Compound & Symmetry & System & Theory & N↑ − N↓ summed over all In atoms [electrons] & N↑ − N↓ summed over all O atoms [electrons] & N↑ − N↓ summed over all Zn atoms [electrons] \\
\hline
bixbyite diindium trioxide & Ia-3 & In vacancy paired with a Zn-on-In substitution (VIn–ZnIn), net charge -1, electron spin 1/2, host In sites with 6 bonds to O averaging 2.18 Å and 6 averaging 2.19 Å, symmetry close to C1 & DD-PBE0 on HSE06 geometries & 0.00 & 1.00 & 0.00 \\